Relaxed structures from a DFT study of these cases:
- C on Si's site with added H near the interface of SiO2 on the polar faces of 4H-SiC
- C on Si's site near the interface of SiO2 on the polar faces of 4H-SiC

They can include metastable forms and reference structures, such as a clean host or a free molecule. Learned potentials proposed many of the starting structures, and made any amorphous part.

A periodic cell (C92H9O63Si119, charge -1), relaxed in r2SCAN:
283
Lattice="11.0972 0 0 -0.4268 11.089 0 -0.8096 0.6209 25.9901" pbc="T T T"
C 4.053 4.612 0.507
C 3.16 7.61 0.641
C 4.931 1.613 0.654
C 0.97 5.274 0.715
C 6.143 6.84 0.699
C 8.27 9.004 0.709
C 10.847 0.083 0.78
C 7.961 1.017 0.752
C 1.882 2.35 0.769
C 10.011 3.022 0.792
C 7.027 3.866 0.779
C 9.177 6.04 0.806
C 0.178 8.267 0.809
C 5.309 9.798 0.803
C 2.316 10.539 0.775
Si 3.619 2.873 1.245
Si 2.747 5.833 1.177
Si 5.73 5.105 1.299
Si 7.841 7.292 1.346
Si 4.871 8.067 1.345
Si 7.041 10.3 1.304
Si 1.454 0.632 1.41
Si 6.596 2.152 1.361
Si 0.605 3.554 1.385
Si 8.734 4.291 1.394
Si -0.227 6.555 1.423
Si 1.883 8.803 1.369
Si 9.977 9.471 1.399
Si 4.034 11.023 1.38
Si 9.631 1.336 1.52
C 2.744 5.827 3.126
C 6.595 2.128 3.243
C 3.614 2.875 3.167
C 5.716 5.085 3.193
C 7.855 7.283 3.214
C 4.87 8.057 3.225
C 7.054 10.291 3.226
C 1.458 0.634 3.287
C 0.621 3.587 3.254
C 8.732 4.327 3.261
C -0.22 6.533 3.265
C 1.884 8.796 3.261
C 9.989 9.471 3.278
C 4.036 11.019 3.254
C 9.606 1.351 3.353
Si 5.304 3.361 3.85
Si 2.338 4.108 3.825
Si 4.442 6.324 3.827
Si 6.59 8.549 3.846
Si 6.181 0.406 3.877
Si 3.177 1.155 3.881
Si 0.214 1.882 3.936
Si 8.304 2.602 3.911
Si 10.445 4.814 3.888
Si 7.427 5.561 3.852
Si 1.484 7.054 3.858
Si 9.565 7.739 3.867
Si 3.591 9.294 3.878
Si 0.568 10 3.953
Si 8.766 10.704 3.973
C 5.309 3.358 5.747
C 2.347 4.122 5.735
C 7.415 5.552 5.74
C 4.446 6.336 5.729
C 9.529 7.618 5.704
C 6.584 8.548 5.741
C 6.21 0.39 5.762
C 3.183 1.162 5.774
C 0.219 1.918 5.793
C 8.311 2.608 5.783
C 10.444 4.809 5.763
C 1.474 7.061 5.75
C 3.562 9.305 5.766
C 0.482 10.051 5.87
C 8.866 10.707 5.875
H 9.775 8.617 6.067
Si 7.835 7.276 6.349
Si 1.432 0.66 6.444
Si 9.64 1.36 6.43
Si 6.603 2.123 6.38
Si 3.609 2.878 6.388
Si 0.646 3.62 6.382
Si 8.724 4.335 6.369
Si 5.716 5.089 6.359
Si 2.755 5.844 6.381
Si -0.229 6.529 6.359
Si 4.864 8.069 6.37
Si 1.83 8.81 6.401
Si 7.089 10.251 6.407
Si 4.043 11.022 6.393
C 10.196 10.276 6.69
C 10.033 9.617 8.149
C 8.73 4.374 8.249
C 5.726 5.121 8.244
C -0.214 6.592 8.233
C 7.859 7.342 8.222
C 1.509 0.705 8.321
C 9.57 1.436 8.288
C 6.582 2.136 8.265
C 3.619 2.901 8.291
C 0.649 3.645 8.265
C 2.761 5.854 8.28
C 4.883 8.075 8.265
C 1.905 8.812 8.281
C 7.023 10.292 8.289
C 4.044 11.029 8.29
Si 6.995 3.869 8.836
Si 9.161 6.132 8.813
Si 0.173 8.344 8.836
Si 8.337 9.072 8.837
Si -0.654 11.299 8.845
Si 7.884 0.938 8.917
Si 4.886 1.664 8.938
Si 1.919 2.422 8.934
Si 10.04 3.132 8.859
Si 4.036 4.623 8.917
Si 1.052 5.366 8.905
Si 6.166 6.847 8.879
Si 3.183 7.581 8.911
Si 5.319 9.795 8.915
Si 2.335 10.544 8.917
C 10.056 3.126 10.722
C 6.987 3.867 10.692
C 9.162 6.139 10.666
C 7.882 0.944 10.83
C 1.913 2.439 10.843
C 4.042 4.631 10.829
C 1.053 5.37 10.82
C 6.17 6.851 10.781
C 3.192 7.588 10.821
C 0.182 8.332 10.753
C 8.318 9.072 10.759
C 5.316 9.801 10.824
C 2.332 10.545 10.808
C -0.66 11.31 10.79
C 4.883 1.669 10.873
Si 8.735 4.378 11.104
Si 1.469 0.7 11.407
Si 9.599 1.446 11.445
Si 5.776 5.114 11.39
Si -0.259 6.595 11.377
Si 7.891 7.33 11.368
Si 1.889 8.822 11.402
Si 10.021 9.584 11.377
Si 7.033 10.297 11.423
Si 6.61 2.182 11.452
Si 3.605 2.922 11.503
Si 0.607 3.649 11.46
Si 2.765 5.866 11.454
Si 4.903 8.079 11.457
Si 4.026 11.015 11.477
C 8.738 4.365 12.831
C 1.481 0.701 13.273
C 5.817 5.103 13.277
C -0.284 6.562 13.288
C 7.903 7.299 13.274
C 1.874 8.816 13.287
C 10.018 9.584 13.259
C 7.027 10.297 13.322
C 9.586 1.478 13.44
C 6.623 2.197 13.391
C 0.566 3.651 13.421
C 2.784 5.88 13.366
C 4.92 8.074 13.408
C 4.023 10.999 13.405
C 3.587 2.941 13.473
Si 7.638 5.468 13.8
Si 9.598 7.843 13.838
Si 8.36 2.904 13.887
Si 10.197 4.822 13.852
Si 4.554 6.319 13.926
Si 1.418 7.095 13.893
Si 0.618 10.068 13.883
Si 8.733 10.801 13.928
Si 6.174 0.445 13.96
Si 3.166 1.166 13.967
Si 0.227 1.896 13.998
Si 5.352 3.433 13.967
Si 2.25 4.215 14.047
Si 6.664 8.548 13.957
Si 3.554 9.234 14.026
C 8.722 4.442 15.155
H 1.255 7.165 15.341
O 9.541 7.966 15.474
O 0.672 10.228 15.537
O 6.066 0.444 15.582
O 2.963 1.043 15.604
O 5.513 3.642 15.605
O 4.787 6.183 15.562
O 6.988 8.581 15.597
O 8.735 10.539 15.566
O 0.431 1.679 15.667
O 2.002 4.493 15.671
O 3.323 8.957 15.65
Si 8.488 9.025 16.125
Si 1.533 0.561 16.223
H 8.704 4.486 16.241
Si 5.187 4.933 16.525
Si 6.22 0.757 17.141
H 10.393 1.743 17.093
Si 2.402 5.146 17.104
O 2.438 6.762 17.105
Si 3.076 8.258 17.107
O 7.443 1.796 17.323
O 3.885 4.589 17.425
O 4.882 1.46 17.746
O 6.278 5.299 17.659
O 8.756 8.967 17.696
O 1.648 0.426 17.829
O 4.538 8.191 17.784
O 6.081 10.417 17.867
O 10.01 1.532 17.958
O 2.09 9.116 18.068
O 1.503 4.593 18.335
Si 8.602 2.157 18.389
O 8.723 3.779 18.523
Si 5.578 9.076 18.631
O 8.951 6.487 18.699
Si 8.391 7.996 18.93
Si 1.478 10.337 18.94
O 6.778 8.073 19.04
Si 4.558 2.223 19.143
O 2.995 2.61 19.282
Si 5.883 5.049 19.251
O 5.493 3.491 19.409
Si 8.702 5.084 19.486
Si 1.883 3.711 19.656
H 4.832 5.941 19.732
O 0.068 10.025 19.658
O 8.156 1.456 19.782
O 4.855 9.562 19.979
O 7.227 5.241 20.137
O 0.526 3.003 20.193
O 2.508 10.68 20.166
O 4.972 1.172 20.292
O 9.046 8.595 20.266
O 9.8 4.873 20.646
Si 4.061 10.773 20.672
Si 10.091 9.694 20.82
O 2.434 4.655 20.883
Si 8.665 1.168 21.284
Si -0.517 3.605 21.295
O 9.25 10.987 21.313
O 9.524 2.476 21.729
O 1.051 6.7 21.758
O -0.241 9.017 22.078
O 7.347 0.934 22.215
Si 1.652 5.25 22.183
O 4.519 10.672 22.222
O 0.41 4.218 22.496
Si 0.186 7.63 22.767
Si 5.622 11.519 23.078
O 9.961 6.774 23.198
O 2.53 5.509 23.514
O 5.217 1.563 23.842
O 8.837 4.427 24.102
O 1.129 7.911 24.057
O 4.085 3.681 24.223
O 9.765 2.003 24.326
O 5.074 5.97 24.311
O 3.92 8.156 24.273
O 6.664 8.231 24.288
O 2.386 10.1 24.348
O 8.704 10.354 24.341
O 6.159 10.635 24.302
O -0.003 11.211 24.349
O 2.618 1.56 24.377
Si 9.59 5.849 24.47
Si 3.671 5.159 24.619
Si 4.068 2.188 24.766
Si 5.308 7.493 24.829
Si 2.431 8.546 24.785
Si 7.309 9.654 24.85
Si 1.496 11.299 24.927
Si 9.63 11.599 24.909
Si 8.8 3.093 25.061
O 7.449 2.109 25.338
O -0.088 5.638 25.271
O 8.544 6.735 25.344
H 0.991 2.967 25.664
H 6.249 4.471 25.674
H -0.646 8.858 25.703
H 4.481 10.438 25.7

A periodic cell (C92H9O63Si119, charge +1), relaxed in HSE06:
283
Lattice="11.0972 0 0 -0.4268 11.089 0 -0.8096 0.6209 25.9901" pbc="T T T"
C 4.08 4.645 0.514
C 3.194 7.628 0.626
C 4.957 1.642 0.66
C 6.184 6.87 0.72
C 8.3 9.038 0.728
C 10.876 0.12 0.789
C 7.987 1.045 0.769
C 1.909 2.404 0.764
C 10.032 3.044 0.841
C 7.055 3.894 0.798
C 0.984 5.314 0.766
C 9.204 6.073 0.842
C 0.205 8.293 0.827
C 5.335 9.823 0.806
C 2.345 10.57 0.765
Si 3.652 2.912 1.236
Si 2.771 5.861 1.181
Si 5.757 5.137 1.301
Si 4.898 8.089 1.335
Si 1.928 8.823 1.334
Si 7.063 10.327 1.302
Si 1.49 0.683 1.371
Si 6.617 2.179 1.365
Si 0.626 3.587 1.411
Si 8.756 4.32 1.417
Si 7.878 7.331 1.375
Si 10.012 9.508 1.391
Si 4.06 11.051 1.366
Si 9.654 1.351 1.542
Si -0.215 6.603 1.481
C 2.761 5.853 3.137
C 1.508 0.702 3.243
C 3.646 2.917 3.166
C 5.749 5.122 3.206
C 4.898 8.071 3.221
C 1.948 8.807 3.214
C 7.068 10.304 3.233
C 4.065 11.044 3.248
C 6.616 2.154 3.253
C 0.631 3.62 3.29
C 8.752 4.355 3.291
C 7.902 7.334 3.272
C 10.057 9.538 3.284
C 9.62 1.357 3.395
C -0.224 6.604 3.353
Si 3.222 1.201 3.849
Si 5.334 3.397 3.847
Si 2.358 4.135 3.828
Si 4.46 6.345 3.827
Si 6.597 8.566 3.848
Si 0.701 10.057 3.834
Si 6.2 0.431 3.866
Si 0.235 1.899 3.932
Si 8.319 2.623 3.908
Si 10.455 4.86 3.913
Si 7.457 5.6 3.863
Si 1.515 7.09 3.86
Si 9.588 7.869 3.94
Si 3.639 9.312 3.859
Si 8.768 10.696 3.95
C 5.343 3.392 5.747
C 2.35 4.132 5.739
C 4.452 6.341 5.732
C 6.577 8.549 5.749
C 0.867 10.114 5.686
C 6.209 0.417 5.758
C 3.246 1.21 5.751
C 0.218 1.896 5.805
C 8.329 2.588 5.785
C 10.438 4.9 5.787
C 7.465 5.595 5.755
C 1.495 7.101 5.755
C 3.66 9.307 5.754
C 9.56 8.025 5.899
C 8.821 10.552 5.904
H -0.118 9.843 6.039
Si 1.558 0.719 6.391
Si 9.616 1.342 6.417
Si 6.603 2.138 6.387
Si 3.64 2.916 6.39
Si 0.641 3.649 6.387
Si 8.743 4.345 6.384
Si 5.733 5.117 6.368
Si 2.757 5.848 6.387
Si -0.217 6.641 6.405
Si 7.814 7.322 6.398
Si 4.882 8.055 6.379
Si 1.979 8.81 6.378
Si 6.976 10.239 6.43
Si 4.062 11.032 6.39
C 9.52 9.385 6.589
C 9.913 9.504 8.056
C 5.711 5.106 8.246
C 1.466 0.662 8.271
C 9.557 1.391 8.262
C 6.569 2.122 8.261
C 3.603 2.884 8.284
C 0.633 3.627 8.257
C 8.718 4.349 8.252
C 2.745 5.84 8.279
C -0.229 6.57 8.253
C 7.825 7.315 8.252
C 4.865 8.06 8.27
C 1.886 8.804 8.26
C 6.979 10.274 8.298
C 4.021 11.022 8.281
Si 6.976 3.853 8.841
Si 9.142 6.101 8.83
Si 0.162 8.293 8.835
Si -0.696 11.255 8.84
Si 7.852 0.917 8.924
Si 4.868 1.651 8.945
Si 1.895 2.399 8.923
Si 10.031 3.105 8.853
Si 4.017 4.604 8.924
Si 1.044 5.34 8.917
Si 6.128 6.816 8.906
Si 3.163 7.562 8.92
Si 8.219 9.021 8.907
Si 5.272 9.779 8.935
Si 2.317 10.523 8.908
C 10.039 3.086 10.704
C 6.965 3.842 10.684
C 9.142 6.113 10.666
C 0.16 8.307 10.733
C -0.688 11.248 10.74
C 7.859 0.917 10.82
C 1.89 2.405 10.82
C 4.019 4.606 10.822
C 1.035 5.34 10.814
C 6.142 6.825 10.789
C 3.17 7.565 10.815
C 8.281 9.04 10.78
C 5.288 9.778 10.826
C 2.314 10.522 10.788
C 4.863 1.647 10.866
Si 8.715 4.344 11.091
Si 1.452 0.666 11.384
Si 9.573 1.413 11.436
Si 5.752 5.085 11.395
Si -0.277 6.563 11.377
Si 7.862 7.287 11.387
Si 1.871 8.8 11.397
Si 9.996 9.538 11.38
Si 6.998 10.278 11.438
Si 6.587 2.16 11.454
Si 3.582 2.897 11.502
Si 0.588 3.618 11.457
Si 2.746 5.84 11.456
Si 4.877 8.056 11.471
Si 4.003 10.996 11.482
C 8.723 4.332 12.809
C 1.453 0.671 13.239
C 9.998 9.553 13.24
C 5.801 5.074 13.266
C -0.302 6.532 13.273
C 7.883 7.264 13.272
C 1.853 8.791 13.27
C 7.002 10.273 13.318
C 9.57 1.442 13.407
C 6.605 2.172 13.378
C 0.547 3.622 13.401
C 2.767 5.855 13.354
C 4.9 8.05 13.401
C 4 10.974 13.397
C 3.564 2.917 13.455
Si 10.179 4.789 13.834
Si 7.622 5.428 13.788
Si 9.579 7.81 13.831
Si 3.139 1.141 13.95
Si 8.342 2.874 13.866
Si 4.538 6.292 13.922
Si 1.401 7.068 13.884
Si 0.598 10.042 13.867
Si 8.713 10.768 13.916
Si 6.151 0.424 13.966
Si 0.208 1.866 13.98
Si 5.332 3.408 13.961
Si 2.228 4.193 14.042
Si 6.646 8.52 13.956
Si 3.532 9.208 14.026
C 8.71 4.402 15.124
H 1.231 7.141 15.33
O 4.784 6.156 15.544
O 9.529 7.941 15.457
O 0.648 10.208 15.508
O 8.725 10.504 15.542
O 6.054 0.44 15.578
O 2.927 1.017 15.574
O 0.41 1.648 15.634
O 5.498 3.625 15.586
O 6.982 8.555 15.58
O 3.298 8.928 15.636
O 1.971 4.482 15.652
Si 8.478 8.996 16.118
Si 1.507 0.534 16.21
H 8.695 4.442 16.21
Si 5.171 4.909 16.517
Si 6.209 0.748 17.146
H 10.385 1.78 17.081
Si 2.382 5.132 17.091
O 2.427 6.747 17.072
Si 3.061 8.242 17.107
O 7.44 1.772 17.325
O 3.861 4.566 17.392
O 6.256 5.274 17.647
O 4.873 1.46 17.736
O 8.745 8.938 17.681
O 4.52 8.191 17.781
O 1.207 11.483 17.806
O 10.007 1.549 17.937
O 6.054 10.403 17.857
O 2.066 9.094 18.054
O 1.495 4.588 18.326
Si 8.599 2.159 18.383
O 8.706 3.78 18.504
Si 5.564 9.067 18.634
O 8.939 6.479 18.709
Si 8.38 7.985 18.931
Si 1.47 10.317 18.932
O 6.769 8.069 19.031
Si 4.54 2.215 19.136
Si 5.866 5.035 19.245
O 2.979 2.603 19.27
O 5.468 3.484 19.405
Si 8.686 5.071 19.484
Si 1.878 3.709 19.649
H 4.817 5.935 19.715
O 0.065 10.015 19.654
O 8.177 1.464 19.782
O 4.855 9.552 19.987
O 7.209 5.226 20.127
O 2.508 10.659 20.148
O 0.523 3.009 20.19
O 4.955 1.162 20.278
O 9.038 8.598 20.256
O 9.774 4.848 20.649
Si 4.055 10.765 20.664
Si 10.087 9.686 20.812
O 2.435 4.653 20.873
Si 8.68 1.164 21.279
Si -0.516 3.599 21.294
O 9.252 10.976 21.313
O 9.545 2.458 21.746
O 1.063 6.695 21.769
O -0.242 9.008 22.07
O 7.36 0.932 22.209
Si 1.661 5.241 22.174
O 4.523 10.685 22.217
O 0.415 4.219 22.489
Si 0.208 7.637 22.765
Si 5.635 11.524 23.061
O 9.991 6.795 23.246
O 2.547 5.49 23.511
O 5.248 1.568 23.849
O 1.171 7.93 24.043
O 4.152 3.71 24.25
O 8.844 4.473 24.175
O 5.095 6.004 24.332
O 3.966 8.199 24.288
O 6.707 8.252 24.315
O 2.407 10.127 24.349
O 6.179 10.651 24.301
O 2.648 1.598 24.384
O 9.783 2.048 24.357
O 8.73 10.39 24.373
O 0.019 11.258 24.36
Si 9.605 5.892 24.516
Si 3.698 5.182 24.609
Si 4.106 2.211 24.759
Si 5.344 7.524 24.837
Si 2.465 8.571 24.764
Si 7.333 9.685 24.854
Si 1.524 11.334 24.911
Si 9.653 11.64 24.911
Si 8.819 3.123 25.097
O -0.09 5.691 25.348
O 7.478 2.132 25.386
O 8.572 6.781 25.403
H 1.014 3.055 25.661
H 6.279 4.504 25.694
H -0.64 8.851 25.724
H 4.515 10.46 25.703

A periodic cell (C92H9O63Si119, charge +1), relaxed in HSE06:
283
Lattice="11.0972 0 0 -0.4268 11.089 0 -0.8096 0.6209 25.9901" pbc="T T T"
C 4.049 4.61 0.516
C 4.932 1.611 0.669
C 0.967 5.27 0.72
C 6.136 6.838 0.713
C 3.155 7.612 0.66
C 8.265 9.006 0.723
C 10.847 0.082 0.803
C 7.965 1.021 0.767
C 1.882 2.347 0.788
C 10.012 3.019 0.819
C 7.025 3.865 0.793
C 9.178 6.04 0.805
C 0.179 8.266 0.827
C 5.316 9.801 0.826
C 2.318 10.54 0.797
Si 3.622 2.874 1.245
Si 2.745 5.831 1.18
Si 5.723 5.103 1.298
Si 7.836 7.288 1.339
Si 7.049 10.305 1.314
Si 1.455 0.631 1.415
Si 6.593 2.152 1.367
Si 0.606 3.553 1.394
Si 8.732 4.292 1.396
Si -0.227 6.55 1.424
Si 4.868 8.067 1.351
Si 1.881 8.806 1.38
Si 9.972 9.466 1.394
Si 4.037 11.025 1.387
Si 9.635 1.335 1.531
C 2.743 5.829 3.136
C 3.613 2.874 3.177
C 5.711 5.083 3.201
C 7.848 7.276 3.215
C 4.868 8.06 3.238
C 1.459 0.636 3.306
C 6.594 2.126 3.255
C 0.624 3.586 3.272
C 8.731 4.325 3.271
C -0.217 6.526 3.271
C 1.876 8.803 3.29
C 9.987 9.461 3.288
C 7.065 10.291 3.255
C 4.041 11.018 3.268
C 9.612 1.352 3.376
Si 5.302 3.361 3.849
Si 2.342 4.112 3.827
Si 7.419 5.555 3.847
Si 4.441 6.324 3.828
Si 9.558 7.717 3.841
Si 6.591 8.545 3.844
Si 6.183 0.406 3.882
Si 3.184 1.157 3.869
Si 0.219 1.887 3.937
Si 8.298 2.603 3.896
Si 10.445 4.81 3.887
Si 1.484 7.052 3.858
Si 3.593 9.295 3.884
Si 0.557 10.011 3.932
Si 8.783 10.707 3.955
C 5.306 3.352 5.75
C 2.35 4.128 5.74
C 7.409 5.536 5.738
C 4.449 6.34 5.731
C 9.512 7.561 5.683
C 6.595 8.553 5.742
C 6.218 0.387 5.771
C 3.189 1.151 5.772
C 0.222 1.911 5.812
C 8.301 2.595 5.777
C 10.445 4.799 5.765
C 1.469 7.074 5.753
C 3.558 9.309 5.775
C 0.405 10.045 5.907
C 8.935 10.665 5.91
H 9.746 8.559 6.027
Si 7.818 7.254 6.349
Si 1.489 0.717 6.446
Si 9.62 1.437 6.422
Si 6.588 2.121 6.389
Si 3.611 2.889 6.398
Si 0.656 3.634 6.39
Si 8.726 4.339 6.372
Si 5.709 5.086 6.363
Si 2.761 5.852 6.387
Si -0.221 6.51 6.359
Si 4.866 8.069 6.376
Si 1.849 8.799 6.425
Si 7.073 10.246 6.432
Si 4.056 11.013 6.405
C 10.138 10.025 6.595
C 10.041 9.639 8.062
C 8.733 4.375 8.245
C 5.729 5.127 8.242
C -0.216 6.609 8.227
C 7.872 7.352 8.216
C 1.499 0.71 8.311
C 9.584 1.432 8.273
C 6.586 2.141 8.264
C 3.623 2.904 8.291
C 0.653 3.654 8.264
C 2.764 5.861 8.279
C 4.89 8.082 8.264
C 1.923 8.819 8.287
C 7.016 10.304 8.295
C 4.046 11.038 8.293
Si 6.994 3.876 8.838
Si 9.165 6.135 8.815
Si 0.209 8.343 8.838
Si 8.309 9.084 8.839
Si -0.213 0.261 8.916
Si 7.877 0.946 8.927
Si 1.926 2.442 8.946
Si 10.047 3.147 8.863
Si 4.04 4.629 8.925
Si 1.06 5.376 8.915
Si 6.169 6.851 8.886
Si 3.199 7.579 8.922
Si 5.311 9.798 8.93
Si 2.348 10.548 8.927
Si 4.89 1.671 8.952
C 10.061 3.119 10.713
C 6.987 3.868 10.683
C 9.166 6.139 10.655
C 0.184 8.334 10.735
C 8.324 9.073 10.741
C 7.885 0.948 10.823
C 1.915 2.439 10.837
C 4.044 4.632 10.824
C 1.057 5.371 10.814
C 6.172 6.854 10.774
C 3.197 7.59 10.817
C 5.318 9.803 10.823
C 2.338 10.549 10.802
C -0.661 11.294 10.785
C 4.886 1.672 10.871
Si 8.735 4.377 11.091
Si 1.485 0.701 11.409
Si 5.778 5.116 11.389
Si -0.257 6.591 11.375
Si 7.893 7.324 11.364
Si 1.896 8.823 11.401
Si 10.02 9.566 11.382
Si 7.034 10.3 11.423
Si 9.59 1.453 11.457
Si 6.611 2.188 11.457
Si 3.61 2.926 11.512
Si 0.609 3.651 11.465
Si 2.77 5.866 11.457
Si 4.907 8.08 11.465
Si 4.032 11.019 11.486
C 8.744 4.362 12.81
C 10.021 9.581 13.242
C 1.48 0.7 13.257
C 5.824 5.104 13.263
C -0.28 6.56 13.271
C 7.908 7.296 13.255
C 1.876 8.816 13.272
C 7.03 10.297 13.308
C 9.589 1.474 13.422
C 6.628 2.199 13.38
C 0.568 3.651 13.407
C 2.788 5.88 13.354
C 4.924 8.075 13.397
C 4.025 10.998 13.4
C 3.589 2.943 13.464
Si 10.199 4.821 13.836
Si 7.644 5.463 13.782
Si 9.601 7.838 13.827
Si 8.362 2.907 13.873
Si 4.56 6.319 13.921
Si 1.422 7.094 13.884
Si 6.671 8.546 13.946
Si 0.621 10.067 13.873
Si 8.735 10.793 13.92
Si 6.178 0.447 13.962
Si 3.166 1.167 13.963
Si 0.23 1.896 13.992
Si 5.356 3.438 13.963
Si 2.25 4.219 14.045
Si 3.556 9.231 14.027
C 8.728 4.441 15.125
H 1.253 7.166 15.33
O 4.8 6.181 15.544
O 9.546 7.961 15.453
O 0.667 10.231 15.513
O 8.743 10.523 15.545
O 6.076 0.455 15.574
O 2.95 1.038 15.587
O 0.43 1.674 15.646
O 5.522 3.653 15.587
O 7.001 8.575 15.571
O 3.314 8.946 15.636
O 1.987 4.502 15.653
Si 8.494 9.014 16.115
Si 1.526 0.556 16.217
H 8.712 4.483 16.21
Si 5.186 4.935 16.519
Si 6.221 0.757 17.143
H 10.399 1.79 17.103
Si 2.394 5.15 17.093
O 2.433 6.764 17.073
Si 3.068 8.258 17.104
O 7.451 1.781 17.325
O 3.875 4.588 17.392
O 4.885 1.469 17.734
O 6.267 5.296 17.654
O 8.755 8.946 17.679
O 4.525 8.203 17.781
O 1.212 11.5 17.814
O 6.065 10.411 17.851
O 10.014 1.551 17.953
O 2.071 9.11 18.05
O 1.505 4.601 18.325
Si 8.603 2.163 18.391
O 8.709 3.785 18.506
Si 5.572 9.077 18.63
O 8.944 6.483 18.705
Si 8.385 7.99 18.926
Si 1.471 10.327 18.934
O 6.775 8.077 19.026
Si 4.549 2.225 19.133
Si 5.872 5.047 19.249
O 2.988 2.614 19.263
O 5.478 3.494 19.401
Si 8.69 5.078 19.483
Si 1.883 3.716 19.645
H 4.821 5.942 19.723
O 0.068 10.022 19.662
O 8.172 1.466 19.786
O 4.862 9.565 19.981
O 7.216 5.235 20.131
O 2.51 10.667 20.149
O 0.528 3.012 20.182
O 4.957 1.172 20.278
O 9.04 8.601 20.253
O 9.78 4.851 20.645
Si 4.057 10.774 20.659
Si 10.086 9.688 20.816
O 2.435 4.658 20.873
Si 8.675 1.165 21.284
Si -0.515 3.597 21.286
O 9.246 10.976 21.317
O 9.546 2.458 21.743
O 1.063 6.699 21.772
O -0.253 9.002 22.076
O 7.353 0.935 22.217
Si 1.655 5.241 22.172
O 4.516 10.686 22.213
O 0.412 4.216 22.484
Si 0.19 7.626 22.766
Si 5.625 11.519 23.063
O 9.976 6.765 23.22
O 2.531 5.484 23.514
O 5.227 1.551 23.86
O 8.828 4.43 24.144
O 1.126 7.916 24.066
O 4.11 3.679 24.252
O 5.07 5.971 24.332
O 3.914 8.156 24.299
O 6.665 8.225 24.322
O 6.159 10.631 24.294
O 2.62 1.565 24.405
O 9.762 2.003 24.357
O 2.389 10.104 24.378
O 8.707 10.352 24.377
O -0.002 11.216 24.381
Si 9.598 5.846 24.483
Si 3.67 5.155 24.613
Si 4.078 2.183 24.769
Si 5.301 7.493 24.837
Si 2.424 8.548 24.791
Si 7.302 9.658 24.852
Si 1.498 11.304 24.94
Si 9.629 11.6 24.923
Si 8.798 3.09 25.082
O -0.092 5.621 25.303
O 7.455 2.103 25.382
O 8.568 6.74 25.368
H 0.989 2.96 25.684
H 6.243 4.47 25.688
H -0.638 8.859 25.722
H 4.501 10.444 25.722
